{"formula": "AgAlO6Se2", "sg": "Pna21", "xc": "r²SCAN", "electrons per atom (filled shells, O 2p)": 5.0, "band centre from the valence band top (filled shells, O 2p) [eV]": -3.43}
{"formula": "CGaV3", "sg": "Cmcm", "xc": "r²SCAN", "electrons per atom (filled shells, V 3d)": 3.9, "band centre from the Fermi level (filled shells, V 3d) [eV]": -2.17, "electrons per atom (filled shells, Ga 4s)": 1.2, "band centre from the Fermi level (filled shells, Ga 4s) [eV]": -7.22, "electrons per atom (filled shells, Ga 4p)": 2.6, "band centre from the Fermi level (filled shells, Ga 4p) [eV]": -3.00}
{"formula": "CO3Zr8", "sg": "C2/m", "xc": "r²SCAN", "electrons per atom (filled shells, Zr 4d)": 2.8, "band centre from the Fermi level (filled shells, Zr 4d) [eV]": -1.80, "electrons per atom (filled shells, C 2p)": 3.3, "band centre from the Fermi level (filled shells, C 2p) [eV]": -3.52, "electrons per atom (filled shells, O 2p)": 4.9, "band centre from the Fermi level (filled shells, O 2p) [eV]": -6.76}
{"formula": "Zr5MnFe4", "sg": "P4/mmm", "xc": "r²SCAN", "electrons per atom (filled shells, Zr 4d)": 3.2, "band centre from the Fermi level (filled shells, Zr 4d) [eV]": -2.11, "electrons per atom (filled shells, Mn 3d)": 5.6, "band centre from the Fermi level (filled shells, Mn 3d) [eV]": -2.93, "electrons per atom (filled shells, Fe 3d)": 6.9, "band centre from the Fermi level (filled shells, Fe 3d) [eV]": -1.68}
{"formula": "Ba2CuGa", "sg": "P21/m", "xc": "r²SCAN", "electrons per atom (filled shells, Ga 4p)": 3.4, "band centre from the Fermi level (filled shells, Ga 4p) [eV]": -1.27}
{"formula": "CrSiTe3", "sg": "R-3", "xc": "r2SCAN+rVV10", "electrons per atom (filled shells, Cr 3d)": 4.8, "band centre from the valence band top (filled shells, Cr 3d) [eV]": -1.99, "electrons per atom (filled shells, Si 3p)": 2.6, "electrons per atom (filled shells, Te 5s)": 1.8, "band centre from the valence band top (filled shells, Te 5s) [eV]": -10.98, "electrons per atom (filled shells, Te 5p)": 4.3}
{"formula": "BaGaSn2", "sg": "P21/m", "xc": "r²SCAN", "electrons per atom (filled shells, Sn 5s)": 1.5, "band centre from the Fermi level (filled shells, Sn 5s) [eV]": -7.42, "electrons per atom (filled shells, Sn 5p)": 2.9, "band centre from the Fermi level (filled shells, Sn 5p) [eV]": -2.82}
{"formula": "Ag6GaSb", "sg": "P4/mmm", "xc": "r²SCAN", "electrons per atom (filled shells, Sb 5s)": 1.8, "band centre from the Fermi level (filled shells, Sb 5s) [eV]": -9.42, "electrons per atom (filled shells, Sb 5p)": 3.9, "band centre from the Fermi level (filled shells, Sb 5p) [eV]": -3.41}
{"formula": "K3Al2P3", "sg": "P21/m", "xc": "r2SCAN+rVV10", "electrons per atom (filled shells, K 3p)": 6.0, "band centre from the valence band top (filled shells, K 3p) [eV]": -14.34, "electrons per atom (filled shells, Al 3p)": 1.8, "electrons per atom (filled shells, P 3p)": 4.3, "band centre from the valence band top (filled shells, P 3p) [eV]": -1.78}
{"formula": "Tl3La2NdSe6", "sg": "C2/m", "xc": "r2SCAN+rVV10", "electrons per atom (filled shells, Tl 6s)": 1.9, "band centre from the valence band top (filled shells, Tl 6s) [eV]": -4.60, "electrons per atom (filled shells, Tl 6p)": 0.9, "electrons per atom (filled shells, La 5d)": 1.8, "electrons per atom (filled shells, La 4f)": 0.2, "band centre from the valence band top (filled shells, La 4f) [eV]": -1.59}
{"formula": "In2S4Sr", "sg": "Fddd", "xc": "r2SCAN+rVV10", "electrons per atom (filled shells, In 5s)": 0.9, "band centre from the valence band top (filled shells, In 5s) [eV]": -5.76, "electrons per atom (filled shells, In 5p)": 1.5, "electrons per atom (filled shells, S 3p)": 4.9, "band centre from the valence band top (filled shells, S 3p) [eV]": -1.65}
{"formula": "Ca2SbSe", "sg": "C2/m", "xc": "r2SCAN+rVV10", "electrons per atom (filled shells, Sb 5s)": 1.8, "band centre from the Fermi level (filled shells, Sb 5s) [eV]": -8.58, "electrons per atom (filled shells, Sb 5p)": 4.4, "band centre from the Fermi level (filled shells, Sb 5p) [eV]": -1.56, "electrons per atom (filled shells, Se 4p)": 5.4, "band centre from the Fermi level (filled shells, Se 4p) [eV]": -3.07}
{"formula": "Cu10Hg3S20Sn5Zn2", "sg": "C2", "xc": "r²SCAN", "electrons per atom (filled shells, Cu 3d)": 9.7, "band centre from the valence band top (filled shells, Cu 3d) [eV]": -1.87, "electrons per atom (filled shells, Hg 5d)": 10, "band centre from the valence band top (filled shells, Hg 5d) [eV]": -7.36, "electrons per atom (filled shells, Zn 3d)": 10, "band centre from the valence band top (filled shells, Zn 3d) [eV]": -7.40}
{"formula": "Rb2CaCdAs2", "sg": "P-4m2", "xc": "r2SCAN+rVV10", "electrons per atom (filled shells, Rb 4p)": 6.0, "band centre from the valence band top (filled shells, Rb 4p) [eV]": -11.65, "electrons per atom (filled shells, Cd 4d)": 10, "band centre from the valence band top (filled shells, Cd 4d) [eV]": -8.07, "electrons per atom (filled shells, As 4s)": 1.8, "band centre from the valence band top (filled shells, As 4s) [eV]": -9.23}
{"formula": "TmH2Cl", "sg": "R-3m", "xc": "r2SCAN+rVV10", "electrons per atom (filled shells, Tm 5d)": 2.0, "electrons per atom (filled shells, H 1s)": 1.2, "band centre from the valence band top (filled shells, H 1s) [eV]": -4.45, "electrons per atom (filled shells, Cl 3p)": 5.3, "band centre from the valence band top (filled shells, Cl 3p) [eV]": -4.55}
{"formula": "Sr2RhPdBi2", "sg": "Ibam", "xc": "r2SCAN+rVV10", "electrons per atom (filled shells, Rh 4d)": 8.6, "band centre from the Fermi level (filled shells, Rh 4d) [eV]": -2.13, "electrons per atom (filled shells, Pd 4d)": 9.5, "band centre from the Fermi level (filled shells, Pd 4d) [eV]": -2.81, "electrons per atom (filled shells, Bi 6s)": 1.7, "band centre from the Fermi level (filled shells, Bi 6s) [eV]": -11.23}